DFT results

r2SCAN gives Sc16CrAl47 (I4/mmm) a modulus of rigidity (G) of 80 GPa and an elastic modulus of 188 GPa. r²SCAN+U with 3.5 eV on Fe gives the (10-2) B1 Fe2 O4 surface (P21/c) (on: anion, u: Fe 3.5) an adsorption energy of atomic hydrogen on a surface anion of -1.57 eV. r²SCAN+rVV10 predicts that Ag2In2Se3S (C2) has an atomic volume of 26.4 A^3/atom. r2SCAN predicts that the (110) Ag2 Cd1 S4 Si1 surface (Pc) has a surface energy per unit area of 0.30 J m⁻². HSE06 predicts that Ag1 F6 Ta1 (Fm-3m) has a calculated lowest direct bandgap of 5.41 eV. r2SCAN gives the (001) Hf1 O24 Pb8 Ti3 Zr4 surface (I4mm) (remark: may be polar) a surface energy per unit area of 1.44 J m⁻². RPBE predicts that Cu4 Ge2 Zr3 (P-62m) has a *OH adsorption energy ΔE from RPBE of -1.87 eV, an E_ad of Cl using RPBE of -2.39 eV and an E_ads(Cl) − E_ads(OH) (RPBE) of -0.524 eV. r2SCAN gives the (30-32) Ir1 Sn1 Zr1 surface (P-62m) a surface energy per unit area of 1.49 J m⁻². r²SCAN+rVV10 predicts that Ag2 Br4 Mg1 (I-42m) has an atomic volume of 29.9 A^3/atom. the study of adsorption in HSE06+D4 (starting from r²SCAN's structures) gives the (100) Nb1 O1 surface (Pm-3m) an energy of adsorption of hydrogen from D4-corrected HSE06 of -0.81 eV. r2SCAN predicts that the (100) surface of Hf5N2 (C2/c) has a work function φ of 3.11 eV. r²SCAN+U, at the ground state's structure gives F1 Gd1 O1 (R-3m) an estimated energy of the trivalent cerium 5d state below the bottom of the conduction band of 0.40 eV. r2SCAN gives Al1 O1 Zr6 (R-3) a modulus of rigidity (G) of 44 GPa and an elastic modulus of 117 GPa. r2SCAN predicts that M′-NdTaO4 has an E_f of -3.50 eV atom⁻¹. r²SCAN+rVV10 gives a neutral Cd vacancy in MgCdS2 (P-4m2) a ΔM_tot per vacancy of 0.00 μB. r2SCAN gives C2 Os1 Y2 (Pnma) a K_0 of 139 GPa. r2SCAN gives the (100) Rh1 Y2 Zn1 surface (P21/m) a surface energy per unit area of 0.96 J m⁻². HSE06 gives Au1 O8 Tm1 W2 (Pmmn) (ISPIN = 1) (remark: 4f levels left out) a calculated VBM–CBM gap of 4.54 eV. r²SCAN+rVV10 predicts that Ag32 Ir1 Se32 Sn7 (Cm) has an E_f of -0.18 eV atom⁻¹. r2SCAN gives U2Ge3Si3 (Pmmm) a maximum local magnetic moment of 1.39 μB, a saturation magnetization of 0.00 T, a magnitude of the spin polarisation P at the Fermi energy of 0.00 % and a ferromagnetic stabilization energy relative to the lowest competing magnetic order of -71 meV per magnetic atom. r2SCAN gives Al1 Zn1 (R-3m) a modulus of rigidity (G) of 29 GPa and an elastic modulus of 78 GPa. r2SCAN predicts that Au1 Ni2 Pr2 (Cmmm) has an atomic volume of 20.9 A^3/atom. r2SCAN predicts that Mo1 N2 Zr2 (P4/nmm) has a theoretical density of 7.88 g/cm3, a decomposition energy (negative if stable) of 2 meV/atom, a cohesive energy E_c of 6.88 eV atom⁻¹ and a total density of states (TDOS) at E_F of 0.22 per eV per atom. r2SCAN predicts that the (102) stannite-type Cu2HgSnSe4 surface (remark: on (102), with the saddle 0.02 eV below the gas) has a ΔE‡_diss from H2O(g) (r²SCAN) of 0.00 eV.